transition-state theory on HSE06-D3(BJ)//r²SCAN+rVV10 run on a-HfO₂ (6.7 OH/nm²), reaction O-H* + ZnEt2 → O-ZnEt* + C2H6 (ZnEt2 = diethylzinc) at a full inhibitor layer of (dimethylamino)trimethylsilane (bound by SiMe3(NMe2) + H* → SiC3H9* + C2H7N; 2.5 per nm²), 1.19 nm² cell, gas at 10 Pa (remark: not checked against measurements; one patch of a glass that a learned potential made; with estimated vibrations) finished: log10 of the net rate per site in s⁻¹ at 150 °C, for this reaction in the absence of competing ones = -0.4, log10 of the net rate per site in s⁻¹ at 250 °C, for this reaction in the absence of competing ones = -0.7, log10 of the net rate per site in s⁻¹ at 350 °C, for this reaction in the absence of competing ones = -0.9